Simulation summary

Compound	Space group	Theory	Result
La₈Y₂Mg	C2/m	DFT (r2SCAN)	states at the Fermi level per eV per atom of its element (La 5d) 1.19; states at the Fermi level per eV per atom of its element (La 4f) 0.13; states at the Fermi level per eV per atom of its element (Y 4d) 1.24
Rh₂PtSn₄	C2/m	DFT (r2SCAN)	states at the Fermi level per eV per atom of its element (Rh 4d) 0.33; states at the Fermi level per eV per atom of its element (Pt 5d) 0.19; states at the Fermi level per eV per atom of its element (Sn 5s) 0.049; states at the Fermi level per eV per atom of its element (Sn 5p) 0.28
MgSn2	R-3m	DFT (r2SCAN)	states at the Fermi level per eV per atom of its element (Sn 5s) 0.068; states at the Fermi level per eV per atom of its element (Sn 5p) 0.28
CaRhIn6	P4/mmm	DFT (r2SCAN)	states at the Fermi level per eV per atom of its element (Ca 3d) 0.21; states at the Fermi level per eV per atom of its element (Rh 4d) 0.30; states at the Fermi level per eV per atom of its element (In 5s) 0.043; states at the Fermi level per eV per atom of its element (In 5p) 0.26